Calculations on ScGaMgO4 (R3m) with r²SCAN yield a unit-cell parameter a of 3.304 Å and a unit-cell parameter c of 25.06 Å.
Calculations on CoAgAl5 (Cm) with PBEsol yield a unit-cell parameter a of 4.927 Å, a length of lattice vector b of 2.846 Å, a unit-cell parameter c of 15.06 Å, a calculated density of 4.774 g cm⁻³, an average nearest-neighbor distance of 2.630 Å and an average distance between Ag and its 6 nearest neighbours of 2.777 Å.
Calculations on a substitutional tungsten impurity at the indium site (WIn) in antiperovskite Sc3InN (1 out of 8) with r²SCAN yield a unit-cell parameter a of 4.467 Å, an average bond length at the dopant site (12 nearest neighbors) of 3.036 Å and a change in average atomic volume of 0.245 %.
With r²SCAN, we obtain for MgCdHg2Te4 (P4mm) a unit-cell parameter a of 4.196 Å, a unit-cell parameter c of 12.98 Å, a calculated density of 7.617 g cm⁻³, an average nearest-neighbor distance of 2.964 Å and an average distance between Te and its 6 nearest neighbours of 3.062 Å.
With r²SCAN, we obtain for HfGe2SiO8 (Pm) a unit-cell parameter a of 4.453 Å, a length of lattice vector b of 2.913 Å and a unit-cell parameter c of 8.979 Å.
Calculations on a substitutional mercury impurity at the indium site (HgIn) in InSb-I (1 out of 16) with r²SCAN yield a unit-cell parameter a of 6.545 Å, an average bond length at the dopant site (4 nearest neighbors) of 2.801 Å and a change in average atomic volume of -0.583 %.
With r²SCAN, we obtain for a substitutional nitrogen impurity at the oxygen site (NO) in Cs3IrO4 (I4/mmm) (1 out of 16) a unit-cell parameter a of 6.840 Å, a unit-cell parameter c of 7.857 Å, a ⟨dNN⟩ at the dopant site of 1.715 Å and a change in average atomic volume of 0.425 %.
Calculations on a substitutional nitrogen impurity at the sulfur site (NS) (next to 3 Cd and 3 Pb) in Pb2Cd2SnS5 (R-3m) (1 out of 20) with r²SCAN yield a unit-cell parameter a of 3.997 Å, a unit-cell parameter c of 50.40 Å, an average bond length at the dopant site (6 nearest neighbors) of 2.617 Å and a change in average atomic volume of -0.977 %.
With r²SCAN, we obtain for S substituting for Se (site 1 of 3) in Ta5Se8 (C2/m) (1 in 16) a unit-cell parameter a of 12.20 Å, a length of lattice vector b of 7.286 Å, a unit-cell parameter c of 8.525 Å, an average bond length at the dopant site (4 nearest neighbors) of 2.660 Å and a change in average atomic volume of -0.884 %.
Calculations on a substitutional titanium impurity at the hafnium site (Ti_{Hf}) in Hf2VRh5 (Pbam) (1 out of 8) with r²SCAN yield a unit-cell parameter a of 5.482 Å, a length of lattice vector b of 10.68 Å, a unit-cell parameter c of 4.124 Å, an average bond length at the dopant site (12 nearest neighbors) of 2.769 Å and a change in average atomic volume of -0.912 %.
With r²SCAN, we obtain for a substitutional tellurium impurity at the silicon site (TeSi) in C40 MoSi2 (1 out of 18) a unit-cell parameter a of 4.640 Å, a unit-cell parameter c of 6.651 Å, an average bond length at the dopant site (10 nearest neighbors) of 2.738 Å and a change in average atomic volume of 3.596 %.
Calculations on a substitutional mercury impurity at the gallium site (HgGa) in Hf2GaAs3 (P-4m2) (1 out of 8) with r²SCAN yield a unit-cell parameter a of 3.691 Å, a unit-cell parameter c of 8.222 Å, an average bond length at the dopant site (8 nearest neighbors) of 2.846 Å and a change in average atomic volume of 0.995 %.